Computed values

At the DFT-PBEsol level, MgPbO3 (R3c, #161) shows a bulk modulus of 127 GPa.
According to DFT-PBE, CaBi2O4 (Fd-3m, #227) has a lowest optical-branch frequency at the BZ center (negative for an imaginary mode) of -121.6 cm^-1, a mean high-frequency relative permittivity of 5.453, a long-wavelength refractive index n∞ averaged over polarisation directions of 2.335 and a signed birefringence (nε − nω) of 0.000.